First-principles data

diffusion of the pair of substitutional S and a vacancy on Ru sites along the coincidence interface of RuAl(110) with Ta-terminated WC-type TaN(0001), near-coincidence 6:10 cell, rotated through 24.7°, TaN layer under 1.6% and -0.5% in-plane strain by r2SCAN (remark: this method missed its lab check; an idealized interface; the defect's lowest form includes an antisite, and might come apart; a path might leave an antisite behind) => migration barrier in the easiest direction minus the bulk's 1.68 eV, migration barrier in the easiest direction minus the bulk's, plus the segregation energy 0.85 eV
second transition state in the aqueous cleavage of the Si-C bond of Si(OH)3-CH3 (a cluster model of a low-k organosilicate) by F⁻, 4 further explicit waters, etchant at 1 mol/L, associative path; at this point: Si-C breaks and H transfer by ωB97M-V/SMD//B3LYP-D4 => Si-C Wiberg bond order (bond to the leaving group) 0.22, intrinsic atomic orbital charge on the central Si 1.92 e, intrinsic atomic orbital charge on the leaving C -0.99 e
BiSbTe<sub>3</sub> (P2/m, monoclinic), substitutional Be impurity at the Bi site, atomically ordered alloy by r2SCAN+rVV10 => Bader charge of the Be atom (defect charge -1) 1.55 e
α-cristobalite SiO<sub>2</sub>(101) with 4.9 NH<sub>2</sub> per 100 Å², etch step (*O)3Si(NH2) + HF(g) + HF(g) → (*O)2SiF(NH2) + *OH + HF(g) (HF breaking the Si-O back bond, with a second HF as the proton's relay), 1.63 nm² slab model by HSE06-D3(BJ)//r2SCAN+rVV10 (remark: the surface is metastable, as it has a lower form) => calculated gap of the thin slab with its surface states (before the step) 6.05 eV, highest occupied level of the slab (before the step, relative to vacuum) -6.70 eV, lowest unoccupied level of the slab (before the step, relative to vacuum) -0.64 eV, calculated gap of the thin slab with its surface states (after the step, with any gaseous product gone) 6.00 eV, highest occupied level of the slab (after the step, with any gaseous product gone, relative to vacuum) -6.73 eV, lowest unoccupied level of the slab (after the step, with any gaseous product gone, relative to vacuum) -0.73 eV
adsorbed Pd cluster of size n = 2 on an isolated MoS<sub>2</sub> monolayer with a 1/16 fraction of S vacancies in its top S plane, lowest-energy isomer identified, without surface reaction by r2SCAN+rVV10 (remark: this method missed its lab check; this method wrongly makes the bulk metal magnetic; the flat form isn't level) => energy per atom relative to the bulk metal 0.81 eV
amorphous InGaZnO_x (In/Ga/Zn molar ratio 1/3/6), O atom (bonded to 1 In and 2 Zn; 2.91 Å from the defect) at an O vacancy with one H 2.9 Å away (charge -1; as H on metal; the missing O was bonded to 1 Ga and 3 Zn; the metals nearest to the vacant site are Zn at 1.7 Å, Ga at 1.7 Å, Zn at 1.7 Å, Zn at 2.6 Å and Zn at 2.9 Å) by r2SCAN (remark: such values missed their lab check; a learned potential made the glass; metals trap two of the electrons, and in HSE06 such forms are almost never as stable as charge +1) => quadrupole coupling C_Q of ¹⁷O 4.93 MHz, field-gradient asymmetry η 0.16
bare Al(111) substrate, ordered monolayer of the sulfonic acid C10H5F17O3S (R-SO3H → RSO3* + ½ H2, R = 1H,1H,2H,2H-perfluorodecyl), Γ = 2.9 molecules nm⁻², 1/cell by r2SCAN+rVV10 on rev-vdW-DF2 geometries (remark: not checked against measurements; a thicker slab binds a little more weakly) => reaction energy per molecule (from the uncoated surface and the gas, negative if favourable) -2.78 eV
the Zr adatom on Si-terminated C49 ZrSi2(130), ideal cut, lowest-energy termination by r2SCAN (remark: this method missed its lab check on pure metals' adatoms; its lowest form is Si vacancy plus Si adatom plus Zr adatom; a lower path may exist; may depend on the cell's size; uses lower magnetic states in which it wasn't relaxed; this ideal face wouldn't be stable in equilibrium) => migration barrier (along [001]) 1.05 eV, activation energy of diffusion, formation plus migration (along [001], stoichiometric crystal at 300 °C) 2.73 eV, saddle-point energy relative to the unreconstructed defect (along [001]) 0.81 eV, migration barrier (across [001]) 2.74 eV, activation energy of diffusion, formation plus migration (across [001], stoichiometric crystal at 300 °C) 4.41 eV, migration barrier counted from the lowest metastable state on its path (across [001]) 2.21 eV
IrAl (Pm-3m, cubic), freestanding 5.08-nm-thick (110)-oriented thin film, conduction along [1-10] at 300 K, 24 atomic planes thick by RPBE on rescaled r2SCAN geometries (remark: not checked against measurements) => ballistic conductance per width (Fermi level shifted by -0.2 eV) 17.1 G₀/nm, ballistic conductance per width (Fermi level shifted by -0.1 eV) 17.4 G₀/nm, ballistic conductance per width (Fermi level shifted by +0.1 eV) 19.1 G₀/nm, ballistic conductance per width (Fermi level shifted by +0.2 eV) 24.4 G₀/nm
alpha-aluminum oxide (R-3c, rhombohedral), substitutional Na impurity at the Al site, charge +1, spin 3/2, about C3 symmetry, nucleus: O with 4 Al at 1.84 to 2.04 Å, 2.77 Å from the atom with the most spin, mean of 3 alike by HSE06 (remark: the ground state is unsure) => isotropic ¹⁷O hyperfine coupling a -1.09 MHz, axial ¹⁷O hyperfine coupling b (A∥ = a + 2b) -1.20 MHz, quadrupole coupling eQVzz/h of ¹⁷O 1.60 MHz, field-gradient asymmetry η 0.53, net spin on the atom (in its Voronoi cell) 0.021 electrons, net s spin on the atom (in its PAW sphere) 0.001 electrons
ordered AlSb<sub>0.125</sub>As<sub>0.875</sub> (F-43m, cubic), substitutional Sn impurity at the Al site, ordered alloy, 16e Wyckoff site, 4-fold As coordination, average bond length 2.48 Å by DD-RSH-CAM => distance from the Sn atom to its nearest neighbour, As (charge +1) 2.61 Å, displacement of the Sn atom from the lattice site (charge +1) 0.02 Å, distance from the Sn atom to its nearest neighbour, As (charge 0) 2.67 Å, displacement of the Sn atom from the lattice site (charge 0) 0.15 Å
addition reaction WOF<sub>4</sub> + HCOOH → W(HCOO)(OH)F<sub>4</sub> in the gas phase by CCSD(T)//ωB97X-D3(BJ) (remark: not checked against measurements; a species has a lower isomer) => reaction enthalpy at 298 K 24.3 kJ/mol
anatase TiO<sub>2</sub> (I41/amd) doped with Hf on 6.25% of the Ti sites (1.8×10²¹ cm⁻³), neutral dopants arranged periodically, fixed undoped r2SCAN cell, without spin-orbit interaction by LAK on r2SCAN geometries (remark: not checked against measurements) => number of free carriers per dopant in the host's bands 0.00
a bilayer of MoSiGeN4 (N-Ge-N-Mo-N-Si-N from the bottom) on WSi2N4 in AbBcBbA CaAbAaC stacking, sites lettered from the bottom, anions in capitals, strained to a common lattice by LDA (remark: not checked against measurements) => valence band maximum relative to the vacuum above -4.791 eV, conduction band minimum relative to the vacuum above -3.935 eV
model 3 of an O vacancy near the interface of SiO<sub>2</sub> on polar 4H-SiC faces, 0.8 Å from interface 1 on the amorphous SiO<sub>2</sub> side, Si-face (0001) 4H-SiC/SiO<sub>2</sub> interface by r2SCAN (remark: one site in one model; shallow levels aren't counted) => stable charge across the gap of 4H-SiC 0.00 e
amorphous InGaZnO_x (In/Ga/Zn molar ratio 4/1/1), O atom (bonded to 2 In and 2 Ga; 2.70 Å from the defect) at an O vacancy (charge 0; the missing O was bonded to 2 In and 1 Ga; nearest metals Ga at 1.6 Å, In at 1.8 Å, In at 2.5 Å, In at 3.3 Å and In at 3.5 Å) by LAK on r2SCAN geometries (remark: such values missed their lab check; a learned potential made the glass) => quadrupole coupling C_Q of ¹⁷O -1.48 MHz